Calculated properties

Formula	Space group	Functional	Remark	Mixing energy relative to MnCoAl2 and MnCoIn2 in the P4/mmm structure [meV/atom]
ordered MnCoAl0.5In1.5	Fmmm, orthorhombic	DFT (PBEsol)	doubtful: it includes the strain energy of another functional's geometry	73.47